Calculated properties

compound  system  method  remark  calculated energy gap in an applied field of 2 V/nm [eV]
bilayer ZrSe2 (antiparallel, AbC AcB stacking)  bottom-up stacking notation, uppercase anions, clamped-ion calculation in an external out-of-plane field D/ε0 (up is positive)  r2SCAN+rVV10  not checked against measurements  0.664
an antiparallel bilayer of PtSe2 in AbC AcB stacking  sites lettered from the bottom, anions in capitals, in an applied vertical field D/ε0, positive upward, atoms held fixed  rev-vdW-DF2  not checked against measurements  0.504
R-type WSe2 homobilayer with AbA BcB stacking  bottom-up stacking notation, uppercase anions, clamped-ion calculation in an external out-of-plane field D/ε0 (up is positive)  r2SCAN+rVV10  not checked against measurements  1.419